Simulation summary

| formula | case | functional | remark | Mo 3d5/2 core-level binding energy relative to EF (calibrated against one experimental peak) [eV] | Mo 3d5/2 binding energy shift relative to the substrate peak [eV] |
|---|---|---|---|---|---|
| bare Mo(110) | surface Mo atom (bonded to 10 Mo, and to 2 O of the adsorbate; 0.1 Å above the adsorbate-free surface's top heavy atom) beside intact adsorbed SO2, coverage 0.89 per nm² | RPBE ΔSCF on r2SCAN+rVV10 geometries | at best metastable, as a reacted form is lower | 227.94 | 0.05 |